Simulation summary

According to r2SCAN+rVV10, a vacuum-separated Hf0.5Zr0.5O2 (001) slab containing 6 cation planes and constructed from the non-centrosymmetric orthorhombic structure (space group Pca2_1) (polar axis c, Hf and Zr in alternate planes, 1×2 cell, with 2 × (OH⁻ added on the positive face and H⁺ added on the negative face), doped with 1 Si for Hf per 53 Å² cell, dopants in the outermost cation layer at the polarization's negative face) (remark: not checked against measurements; includes a lasting rearrangement of the host) has a reaction energy for Si doping from alpha-cristobalite, expelling monoclinic-phase HfO2 of -0.679 eV per Si.

At the r2SCAN on r2SCAN+rVV10 geometries level, a vacuum-separated ZrO2 (101) slab containing 6 cation planes and constructed from the tetragonal structure (space group P42/nmc) (indexed on a 3.6 × 3.6 × 5.2 Å cell, bare, doped with 1 Si for Zr per 45 Å² cell, dopants in the outermost cation layer) (remark: not checked against measurements) shows a reaction energy for Si doping from alpha-cristobalite, expelling monoclinic-phase ZrO2 of 0.813 eV per Si and a change in E_vac(dopant side) − E_vac(far side) due to doping of 0.81 eV.

At the r2SCAN+rVV10 level, a free-standing (001) film of 6 cation layers cut from polar orthorhombic (Pca21) HfO2 (polar axis c, 1×2 cell, with 2 × (OH⁻ added on the positive face and H⁺ added on the negative face), doped with 1 Si for Hf per 52 Å² cell, dopants in the middle layers) (remark: not checked against measurements) shows a reaction energy for Si doping from alpha-cristobalite, expelling monoclinic-phase HfO2 of 1.420 eV per Si.